Simulation summary

At the DFT-r2SCAN level, Fe on Al's site in Ga7AlAs8 (F-43m) (an ordered alloy) shows a Q_Bader(Fe), q = 0 of 0.84 e and a Q_Bader(Fe), q = -1 of 0.73 e.